Simulation summary

With HSE06 on r2SCAN geometries, we obtain for an O atom (bonded to 1 Ga and 3 Zn; 3.32 Å from the defect) at interstitial H (charge +1; as a hydroxyl; nearest metals Zn at 2.4 Å, In at 2.7 Å, Zn at 2.9 Å, Ga at 3.0 Å and Zn at 3.0 Å) in non-crystalline InGaZnO4 formed by cooling at 3 kelvin per picosecond (remark: such values missed their lab check; a learned potential made the glass; includes a lasting rearrangement of the glass) a ¹⁷O NMR quadrupolar coupling parameter C_Q of 2.25 MHz.